{"compound": "adlayer of MeCp on Si-terminated ZrSi2(021) (axes c < a < b)", "system": "periodic surface cell of 1.53 square nanometres", "method": "optB88-vdW//rev-vdW-DF2", "remark": "not checked against measurements", "mean formation energy per adsorbate (0.7 per nm², against CH4(g) and H2(g)) [eV]": 5.33, "mean formation energy per adsorbate (1.3 per nm², against CH4(g) and H2(g)) [eV]": 5.34, "mean formation energy per adsorbate (2.0 per nm², against CH4(g) and H2(g)) [eV]": 5.48, "mean formation energy per adsorbate (2.6 per nm², against CH4(g) and H2(g)) [eV]": 5.62, "mean formation energy per adsorbate (3.3 per nm², against CH4(g) and H2(g)) [eV]": 5.70, "mean formation energy per adsorbate (3.9 per nm², against CH4(g) and H2(g)) [eV]": 5.87}
{"compound": "F-covered CoAl(110) surface with Al/Co termination (atomic F adlayer)", "system": "periodic surface cell of 0.91 square nanometres", "method": "optB88-vdW//rev-vdW-DF2", "remark": "not checked against measurements", "mean formation energy per adsorbate (1.1 per nm², against F2(g)) [eV]": -3.65, "mean formation energy per adsorbate (4.4 per nm², against F2(g)) [eV]": -3.83, "mean formation energy per adsorbate (8.8 per nm², against F2(g)) [eV]": -3.80}
{"compound": "adlayer of Cp on Co(0001)", "system": "periodic surface cell of 1.33 square nanometres", "method": "optB88-vdW//rev-vdW-DF2", "remark": "not checked against measurements; at best metastable in rev-vdW-DF2", "mean formation energy per adsorbate (3.8 per nm², against CH4(g) and H2(g)) [eV]": 5.12}
{"compound": "an adlayer of SiCl on Si-terminated IrSi(011) (axes b < a < c)", "system": "1.57 nm² cell", "method": "optB88-vdW//rev-vdW-DF2", "remark": "not checked against measurements", "mean formation energy per adsorbate (7.6 per nm², against SiH4(g), HCl(g) and H2(g)) [eV]": -1.63, "mean formation energy per adsorbate (10.2 per nm², against SiH4(g), HCl(g) and H2(g)) [eV]": -1.38}
{"compound": "an adlayer of atomic N on Co/Si-terminated CoSi2(110)", "system": "1.21 nm² cell", "method": "RPBE//rev-vdW-DF2", "remark": "not checked against measurements; the surface itself rearranges", "mean formation energy per adsorbate (4.9 per nm², against N2(g)) [eV]": -0.10, "mean formation energy per adsorbate (15.7 per nm², against N2(g)) [eV]": 0.01}
{"compound": "atomic Ni adsorbed on Ni/Si-terminated NiSi(111)", "system": "periodic surface cell of 1.16 square nanometres", "method": "optB88-vdW//rev-vdW-DF2", "remark": "not checked against measurements; lies above a mixture of thinner and denser layers in rev-vdW-DF2; may be far too high, as forms that rebuild the surface were set aside", "mean formation energy per adsorbate (10.4 per nm², against Ni(s)) [eV]": -0.09}
{"compound": "CH3CH(CH2)CH3 on RhAl(110) with mixed Al/Rh termination", "system": "periodic surface cell of 1.01 square nanometres", "method": "rev-vdW-DF2", "remark": "not checked against measurements; lies above a mixture of thinner and denser layers in rev-vdW-DF2", "mean formation energy per adsorbate (2.0 per nm², against CH4(g) and H2(g)) [eV]": 2.28}
{"compound": "atomic C adlayer on Si-terminated TaSi2(10-12)", "system": "periodic surface cell of 1.53 square nanometres", "method": "rev-vdW-DF2", "remark": "not checked against measurements; the surface itself rearranges; lies above a mixture of thinner and denser layers in rev-vdW-DF2", "mean formation energy per adsorbate (7.9 per nm², against CH4(g) and H2(g)) [eV]": 2.08, "mean formation energy per adsorbate (9.8 per nm², against CH4(g) and H2(g)) [eV]": 2.11}